DFT results

crystal	space group	system	functional	remark	result	observed
NaLuRhSb (sodium lutetium rhodium antimonide)	P-42m	-	PBEsol	-	formation energy from the elements -0.40 eV/atom	-
NbV5C3 (niobium vanadium carbide)	P31m	-	SCAN+rVV10	-	cell volume per atom 11.2 Å^3/atom	-
GeSe	P63/mmc	at 2 GPa	N12	-	D(E) averaged from about 0.2 eV below to about 0.2 eV above EF 0.174 states/eV per atom; Fermi velocity averaged over the Fermi surface 6.505 10⁵ m/s	-
Ni-Au-Sn compound Ni3AuSn2	P6/mmm	P6/mmm order with 67% unlike pairs	M06-SX	-	D(E) averaged from about 0.4 eV below to about 0.4 eV above EF 0.339 states/eV per atom	-
Ta4N5 (tantalum nitride)	I4/m	-4.5% uniaxial strain along [100]	CHGNet 0.3.0 (machine-learned potential)	-	total energy per atom referenced to zero strain 10.63 meV per atom; uniaxial normal stress (compression negative) -7.246 GPa	-
N1 O1 Y8	C2	+3% biaxial strain in the (010) plane	AM05	-	D(E) averaged from about 0.2 eV below to about 0.2 eV above EF 1.428 states/eV per atom	-
ordered Mg0.2Hg0.8S	P6_3mc	-	HSE06	doubtful: two programs disagree under PBEsol	formation energy from the elements -0.48 eV/atom	-
VAu3	Pm-3m	spins up-up-down-down	PBEsol	-	D(E) averaged from about 0.4 eV below to about 0.4 eV above EF 1.254 states/eV per atom; maximum site-projected spin moment 2.426 μB; energy relative to the ferromagnetically initialized solution 150.2 meV per V atom	-
Ru2Hf2C3 (ruthenium hafnium carbide)	C2/m	+1.5% uniaxial strain along [001]	r2SCAN	-	a-axis lattice constant 10.60 Å; unit cell dimension b 3.217 Å; c 5.420 Å; volumetric mass density 11.29 g/cm^3; average distance from each atom to its closest neighbor 2.122 Å; shortest Hf–neighbor distance in the first coordination shell 2.272 Å	-
CsY2H7 (cesium yttrium hydride)	Cmmm	-	AK13	-	mean high-frequency relative permittivity 2.855; mean long-wavelength refractive index 1.690	-
La-Pd-Al compound LaPdAl	P-6m2	-	RPA@r²SCAN	-	formation energy from the elements -0.71 eV/atom	-
As1 In3 Sb2	P-3m1	-1.6% uniaxial strain along [0001]	OFR2	-	D(E) averaged from about 0.4 eV below to about 0.4 eV above EF 0.537 states/eV per atom	-
C2 Si2 Ta1 Ti3	Pmm2	-	r2SCAN	-	longest Si–neighbour distance in the first coordination sphere 3.053 Å	-
MnAl2GeO6	R3	-	rigid-ion Morse (force field)	-	elastic stiffness c44 80.23 GPa; Poisson's ratio νH in the Hill approximation 0.296; longitudinal wave speed cL in a polycrystal 8.341 km/s; aggregate shear-wave velocity VS 4.492 km/s; Debye temperature derived from elastic moduli 708.5 K	-
Be1 Cd5 S3 Te3	Cm	-	PBEsol	-	cell volume per atom 26.7 Å^3/atom	-
Mn-Pd-Ni compound MnPdNi4	F-43m	spins parallel	LDA	-	D(E) averaged from about 0.4 eV below to about 0.4 eV above EF 1.467 states/eV per atom; maximum site-projected spin moment 3.439 μB	-
scheelite-type LuVO4	I41/a	+3% uniaxial strain along [110], other dimensions held	HSE06	-	theoretical band-gap energy 4.03 eV	unstrained LuVO4 (I41/amd): band gap = 3.8 eV (single crystal)
Sr2Pt6Si (strontium platinum silicide)	C2/m	-	HISS	-	theoretical band-gap energy 0.00 eV	-
NiAl2Se4	C2/m	-	SevenNet-l3i5 (machine-learned potential)	not the ground state	K0 77 GPa	-
Cd-La-Sc compound Cd6LaSc	P4/mmm	-	HSE06	doubtful: it includes the strain energy of another functional's geometry	formation energy from the elements -0.27 eV/atom	-
CaLa3Te4	Cmmm	on the lattice of SrLa3Te4	r2SCAN	-	average distance from each atom to its closest neighbor 3.242 Å; avg. NN distance at the Ca site (6 neighbors) 3.222 Å	-
KTlRuF6 (potassium thallium ruthenium fluoride)	F-43m	-	PBEsol	doubtful: the average over energy may be far from the value at the Fermi level itself, and can even change the other way	D(E) averaged from about 0.2 eV below to about 0.2 eV above EF 0.866 states/eV per atom	-
ordered Si0.3Ge0.7	I-4m2	-	LDA	-	average electron effective mass 0.29 m_e	-
CaZnAsI	R-3m	-	MACE-MPA-0+D3(BJ) (machine-learned potential)	-	lowest zone-centre optic mode frequency (negative when imaginary) 28.47 1/cm	-